First-principles data

crystal  symmetry  case  method  remark  result
HfSiO4  I41/amd  B on Si's site next to F on O's site, charge -1, spin 1/2, about Cs symmetry, nucleus: O with 1 B at 1.44 Å and 2 Hf at 2.13 to 2.24 Å, 1.44 Å from the atom with the most spin  PBEsol on HSE06 geometries  this charge is never the stable one  ¹⁷O hyperfine coupling (Axx + Ayy + Azz)/3 -40.2 MHz; anisotropic ¹⁷O hyperfine coupling constant b (A∥ = a + 2b) -5.30 MHz; eQV_zz/h at the ¹⁷O nucleus -4.02 MHz; N↑ − N↓ in the atom's Voronoi cell 0.042 electrons
a-In-Zn-O (cation ratio In:Zn = 1:2)  -  O atom (of a hydroxyl; neighbours Zn at 1.89 Å (which has 4 O), Zn at 1.94 Å (4 O), Zn at 2.05 Å (4 O); H at 1.060 Å; 1.06 Å from the defect) at interstitial H (charge +1; as a hydroxyl; nearest metals Zn at 2.4 Å, Zn at 2.4 Å, Zn at 2.5 Å, Zn at 2.6 Å and In at 2.6 Å)  r2SCAN with half a core hole  such values missed their lab check; a learned potential made the glass  O K-edge XANES onset shift (same atom, with defect minus without) 1.23 eV; shift of the intensity-weighted mean energy of the O K-edge absorption vs. the same atom with the defect absent 1.48 eV
Si(100)-(2×1), with one H on each dimer atom  -  F atom (bonded to Si of the surface) of adsorbed atomic F, coverage 0.85 per nm²  r2SCAN ΔSCF on r2SCAN+rVV10 geometries  its lab check passed, but had no case like this; a bond of the surface opens  F 1s core ionization energy (relative to the vacuum level of the surface with no adsorbate, calibrated using one experimental peak) 690.23 eV
a-TiSi2O6  -  one Ne atom, most stable location in one simulation box, center-to-nearest-atom distance in undisturbed glass: 2.91 Å, shortest contact: Ne···O 3.11 Å  rev-vdW-DF2 on r2SCAN+rVV10 geometries  not checked against measurements; a learned potential made the glass; bonds of the glass change; counted from a lower form of the glass  incorporation energy relative to the isolated gas species (negative if bound) -0.12 eV
Rh(CH3)(PF3)2* fragmentation step giving Rh(PF3)2* + CH3* on an Rh(100) slab  -  -  RPBE//rev-vdW-DF2  a bond is so stretched that an adsorbate may be little more than its pieces; the barrier may be far too high, as the path may not begin at the reactant's lowest pose  reaction barrier measured from the adsorbed reactant 0.32 eV
ceria (CeO2)  Fm-3m  Fe at an interstitial site (Fe_{i})  HSE  a lower state may be missing; this method missed its lab check on levels  no-phonon line energy for electron trapping by the defect in charge state +3 1.95 eV; reorganization energy for electron capture by the q = +3 defect 0.88 eV; mean phonon energy ħω for electron capture at q = +3 52 meV; classical barrier for nonradiative electron capture in the +3 charge state 0.33 eV; peak photon energy emitted if electron capture by the +3 charge state is radiative 1.07 eV; emission bandwidth at room temperature for electron capture by a center of charge +3 0.58 eV
bare Si0.5Ge0.5(100) slab with surface dimers buckled in a p(2 × 2) pattern  -  C atom (in CH3; bonded to 3 H, and to Si of the surface) of reacted Pt(MeCp)Me3 (split into C8H13Pt (on Ge and Si) and CH3 (on Si)), surface concentration Γ = 0.82 nm⁻²  PBEsol ΔSCF on r2SCAN+rVV10 geometries  not checked against measurements; one random arrangement of the alloy; other products may be lower  core-level C 1s binding-energy shift (relative to C bonded to 3 H and Pt in gaseous Pt(MeCp)Me3) -0.62 eV
La-on-Si substitutional center near the interface of SiO2 with the polar basal planes of 4H-SiC  -  4H-SiC(000-1)/SiO2, C face, interface 2, 0.9 Å inside the SiC, site coordination 4 C  r²SCAN  one site in one model; shallow levels aren't counted; includes a wider rearrangement of the stack; its depth differs with its charge  lowest-formation-energy charge state with the Fermi level at the valence band edge of 4H-SiC 1 e; equilibrium defect charge with EF aligned to the bottom of the conduction band of 4H-SiC -3 e
a-Ga-Zn-O (cation ratio Ga:Zn = 5:1)  -  O atom (bonded to 3 Ga; 3.08 Å from the defect) at interstitial H (charge -1; as H on metal; nearest metals Ga at 1.5 Å, Ga at 2.4 Å, Ga at 2.6 Å, Ga at 3.0 Å and Ga at 3.1 Å)  r²SCAN  such values missed their lab check; a learned potential made the glass; usually not the lowest form at this charge  ¹⁷O quadrupolar coupling constant C_Q 5.47 MHz; quadrupole asymmetry parameter η 0.38
single Al adatom on 3% biaxially tensile-strained Co(0001)  -  -  RPBE  -  nearest-neighbour distance to Co at the preferred adsorption site 2.42 Å; zad − z_top(clean) at the lowest-energy site 1.89 Å; Bader partial charge at the energetically preferred site 0.78 e; magnitude of the Hirshfeld atomic spin population N↑ − N↓ of the adatom at the minimum-energy site 0.02 μB; relative energy of the hcp site with respect to the fcc site 0.025 eV
hexagonal GaN  -  In atom occupying a Ga lattice site neighboring a N vacancy (InGa–VN), charge 0, spin 1/2, about Cs symmetry, nucleus: Ga with 3 N at 1.95 Å, with the most spin  r2SCAN on HSE06 geometries  -  ⁶⁹Ga quadrupole coupling constant 24.2 MHz; N↑ − N↓ in the atom's Voronoi cell 0.238 electrons
α-cristobalite SiO2(101) with 4.9 single silanols per nm²  -  reaction O-Si(SiCl3)Cl2* + NH3 → O-SiCl2(NH2)* + SiHCl3 (co-reactant's ligand exchange; following O-H* + Si2Cl6 → O-Si(SiCl3)Cl2* + HCl; the grafted Si is bonded to one O of the surface; SiCl3 = trichlorosilyl), 1.63 nm² cell  r2SCAN+rVV10  -  zero-point vibrational energy (ZPVE) correction to the barrier from the adsorbed state -0.03 eV; ZPE correction to the TS energy (relative to separated reactants) 0.12 eV; change in zero-point energy upon adsorption, before any reaction 0.15 eV; ΔE_ZPE of reaction, separated products minus separated reactants 0.00 eV